compound & symmetry & system & theory & result \\
\hline
low-cristobalite aluminium phosphate & - & - & DFT-PBEsol & wavenumber of the lowest-lying optical phonon at the Brillouin zone centre (negative if imaginary) 40.85 cm^-1 \\
tetragonal Nb7V & I4/mmm, tetragonal & - & GFN1-xTB (tight binding) & wavenumber of the lowest-lying optical phonon at the Brillouin zone centre (negative if imaginary) 90.19 cm^-1 \\
trigonal In3Al3PSb5 & P3m1, trigonal & - & DFT-PBEsol & wavenumber of the lowest-lying optical phonon at the Brillouin zone centre (negative if imaginary) 25.43 cm^-1 \\
FrCs3I4 & Cmmm & - & N12 & wavenumber of the lowest-lying optical phonon at the Brillouin zone centre (negative if imaginary) 17.56 cm^-1; mean high-frequency relative permittivity 2.686; long-wavelength index of refraction (isotropic average) 1.639 \\
orthorhombic InGaAlP3 & C2221, orthorhombic & - & PET-OMAD-S+D3(BJ) (machine-learned potential) & wavenumber of the lowest-lying optical phonon at the Brillouin zone centre (negative if imaginary) 63.09 cm^-1; directionally averaged lattice thermal conductivity κ_L at 300 K 23.19 W/m-K; average lattice thermal conductivity of the isotopically pure crystal at 300 K 23.36 W/m-K \\
cubic ScTiCo4 & F-43m, cubic & - & DFT-PBEsol & wavenumber of the lowest-lying optical phonon at the Brillouin zone centre (negative if imaginary) 107.1 cm^-1; λ_e-ph 0.352; electronic mean free path ℓ at 300 K 2.748 nm \\
cubic CaAlF6 & Fm-3m, cubic & uniaxial ε_[111] = +1.5%, ε_⊥ = 0 & DFT-HSE06 & wavenumber of the lowest-lying optical phonon at the Brillouin zone centre (negative if imaginary) 59.69 cm^-1 \\
rhombohedral BaIn2PbO6 & R-3, rhombohedral & - & DFT-PBEsol & wavenumber of the lowest-lying optical phonon at the Brillouin zone centre (negative if imaginary) 69.75 cm^-1; mean high-frequency relative permittivity 4.059; long-wavelength index of refraction (isotropic average) 2.015 \\